{"compound": "Cu3Sn(001) [Pmmn]/ZrTe3(001) [P21/m] interface", "method": "r2SCAN+rVV10", "work of separation [J m⁻²]": 0.650, "shortest interatomic distance across the interface [Å]": 2.76, "work function difference (Cu3Sn minus ZrTe3) [eV]": -0.436}
{"compound": "W(100) [Pm-3n]/HgIn(01-12) [R-3m] interface, lattice match 3", "method": "r2SCAN+rVV10", "work of separation [J m⁻²]": 2.77, "shortest interatomic distance across the interface [Å]": 2.85, "work function difference (W minus HgIn) [eV]": 1.19}
{"compound": "Pb(100) [Fm-3m]/ZnS(100) [F-43m] interface", "method": "r2SCAN+rVV10", "remark": "this method failed a lab check: work of separation", "work of separation [J m⁻²]": 0.532}
{"compound": "CsBr(100) [Pm-3m]/Ge(100) [Fd-3m] interface", "method": "r2SCAN+rVV10", "work of separation [J m⁻²]": 0.487, "shortest interatomic distance across the interface [Å]": 2.53, "interface dipole [eV]": -0.407}
{"compound": "Al(110) [Fm-3m]/Zn3P2(100) [P42/nmc] interface, lattice match 2", "method": "r2SCAN+rVV10", "remark": "this method failed a lab check: work of separation", "work of separation [J m⁻²]": 1.31}
{"compound": "P4/nmm NaMgAs(001) on P63/mmc MoSe2(0001)", "method": "r2SCAN+rVV10", "work of separation [J m⁻²]": 0.347, "shortest interatomic distance across the interface [Å]": 2.94, "interface dipole [eV]": -1.28}
{"compound": "MoTe2(0001) [P63/mmc]/MgO(100) [Fm-3m] interface", "method": "r2SCAN+rVV10", "work of separation [J m⁻²]": 0.415, "shortest interatomic distance across the interface [Å]": 3.29, "interface dipole [eV]": -0.0140}
{"compound": "ErSb(100) [Fm-3m]/Cu(111) [Fm-3m] interface", "method": "r2SCAN+rVV10", "work of separation [J m⁻²]": 1.94, "shortest interatomic distance across the interface [Å]": 2.61, "work function difference (ErSb minus Cu) [eV]": -0.800}
{"compound": "La2O3(0001) [P-3m1]/InSe(0001) [P63/mmc] interface", "method": "r2SCAN+rVV10", "work of separation [J m⁻²]": 0.420, "shortest interatomic distance across the interface [Å]": 3.36, "interface dipole [eV]": 0.0550}
{"compound": "CuTe(001) [Pmmn]/NbRh3(100) [Pm-3m] interface", "method": "r2SCAN+rVV10", "work of separation [J m⁻²]": 1.88, "shortest interatomic distance across the interface [Å]": 2.52, "work function difference (CuTe minus NbRh3) [eV]": -0.262}
{"compound": "Al2O3(100) [C2/m]/UO3(100) [Pm-3m] interface", "method": "r2SCAN+rVV10", "work of separation [J m⁻²]": 0.500, "shortest interatomic distance across the interface [Å]": 1.98, "interface dipole [eV]": 1.18}
{"compound": "Hf(10-10) [P63/mmc]/Ag2BaSnS4(001) [I222] interface, lattice match 2", "method": "r2SCAN+rVV10", "remark": "this method failed a lab check: work of separation", "work of separation [J m⁻²]": 2.88}
{"compound": "Nb(100) [Im-3m]/InGaN2(010) [Pmc21] [wurtzite (10-10)] interface", "method": "r2SCAN+rVV10", "remark": "this method failed a lab check: work of separation", "work of separation [J m⁻²]": 3.51}
{"compound": "Nb5Se4(110) [I4/m]/W(110) [Im-3m] interface", "method": "r2SCAN+rVV10", "work of separation [J m⁻²]": 2.56, "shortest interatomic distance across the interface [Å]": 2.50, "work function difference (Nb5Se4 minus W) [eV]": -1.35}
{"compound": "Fm-3m Pt(111) on P63/mmc Pt2B(0001)", "method": "r2SCAN+rVV10", "work of separation [J m⁻²]": 4.04, "shortest interatomic distance across the interface [Å]": 2.58, "work function difference (Pt minus Pt2B) [eV]": 0.401}
{"compound": "TaRuSb(100) [F-43m]/KMnF3(100) [Pm-3m] interface", "method": "r2SCAN+rVV10", "work of separation [J m⁻²]": 0.769, "shortest interatomic distance across the interface [Å]": 2.28, "interface dipole [eV]": 0.140}
{"compound": "Si3N4(10-10) [P31c]/NaLuS2(10-14) [R-3m] interface", "method": "r2SCAN+rVV10", "work of separation [J m⁻²]": 1.27, "shortest interatomic distance across the interface [Å]": 2.13, "interface dipole [eV]": 0.497}
{"compound": "ZnTe(110) [F-43m]/ZnP2(001) [P43212] interface", "method": "r2SCAN+rVV10", "work of separation [J m⁻²]": 0.269, "shortest interatomic distance across the interface [Å]": 2.42, "interface dipole [eV]": 0.115}
{"compound": "TiS2(0001) [P-3m1]/Nd2O2S(0001) [P-3m1] interface", "method": "r2SCAN+rVV10", "work of separation [J m⁻²]": 0.399, "shortest interatomic distance across the interface [Å]": 3.01, "interface dipole [eV]": 0.693}
{"compound": "TiN(100) [Fm-3m]/WSi2(101) [I4/mmm] interface, lattice match 4", "method": "r2SCAN+rVV10", "work of separation [J m⁻²]": 1.72, "shortest interatomic distance across the interface [Å]": 1.93, "work function difference (TiN minus WSi2) [eV]": -2.35}
{"compound": "Pnma LaYO3(001) on F-43m ZnTe(110)", "method": "r2SCAN+rVV10", "work of separation [J m⁻²]": 1.22, "shortest interatomic distance across the interface [Å]": 1.94, "interface dipole [eV]": -1.61}
{"compound": "Sr4P2O(001) [I4/mmm]/AlF3(10-14) [R-3c] interface, lattice match 3", "method": "r2SCAN+rVV10", "work of separation [J m⁻²]": 0.922, "shortest interatomic distance across the interface [Å]": 2.22, "interface dipole [eV]": -4.00}
{"compound": "VTc(111) [Pm-3m]/CuAl2(110) [I4/mcm] interface", "method": "r2SCAN+rVV10", "work of separation [J m⁻²]": 4.56, "shortest interatomic distance across the interface [Å]": 2.49, "work function difference (VTc minus CuAl2) [eV]": -0.254}
{"compound": "NbRu(110) [P4/mmm]/Cu2GeTe3(010) [Imm2] interface", "method": "r2SCAN+rVV10", "work of separation [J m⁻²]": 2.38, "shortest interatomic distance across the interface [Å]": 2.59, "work function difference (NbRu minus Cu2GeTe3) [eV]": -0.186}
{"compound": "Fm-3m TaN(100) on Pm-3m SrTl(100)", "method": "r2SCAN+rVV10", "work of separation [J m⁻²]": 1.55, "shortest interatomic distance across the interface [Å]": 2.62, "work function difference (TaN minus SrTl) [eV]": -1.03}
{"compound": "YNiSb(110) [F-43m]/GaP(110) [F-43m] interface", "method": "r2SCAN+rVV10", "work of separation [J m⁻²]": 1.47, "shortest interatomic distance across the interface [Å]": 2.29, "interface dipole [eV]": -1.14}
{"compound": "RbIO3(11-20) [R3m]/CuGaSe2(110) [I-42d] interface", "method": "r2SCAN+rVV10", "work of separation [J m⁻²]": 0.490, "shortest interatomic distance across the interface [Å]": 1.96, "interface dipole [eV]": -1.24}
{"compound": "In4Te3(100) [Pnnm]/MgTe(10-10) [P63mc] interface", "method": "r2SCAN+rVV10", "work of separation [J m⁻²]": 0.417, "shortest interatomic distance across the interface [Å]": 2.83, "interface dipole [eV]": -0.417}
{"compound": "PtAs2(110) [Pa-3]/MoSe2(0001) [P63/mmc] interface", "method": "r2SCAN+rVV10", "work of separation [J m⁻²]": 0.334, "shortest interatomic distance across the interface [Å]": 3.05, "interface dipole [eV]": 0.0141}
{"compound": "YSi2(10-10) [P6/mmm]/Mg3P2(110) [Ia-3] interface, lattice match 2", "method": "r2SCAN+rVV10", "remark": "this method failed a lab check: work of separation", "work of separation [J m⁻²]": 0.955}
{"compound": "NbFeSb(100) [F-43m]/Si(100) [Fd-3m] interface", "method": "r2SCAN+rVV10", "work of separation [J m⁻²]": 2.57, "shortest interatomic distance across the interface [Å]": 2.15, "interface dipole [eV]": -0.809}
{"compound": "NdSe2(100) [P21/c]/Ga2O3(100) [C2/m] interface", "method": "r2SCAN+rVV10", "work of separation [J m⁻²]": 0.388, "shortest interatomic distance across the interface [Å]": 2.88, "interface dipole [eV]": -0.492}